DFT results

SrPt3Ga4 (P4/mmm); HSE06; elastic constant C33 135.6 GPa; elastic constant C44 22.05 GPa; Poisson's ratio (Voigt–Reuss–Hill average) 0.416; isotropic aggregate V_P 3.448 km s⁻¹; transverse acoustic velocity v_T in polycrystalline form 1.310 km s⁻¹; elastic Debye temperature θ_D 165.2 K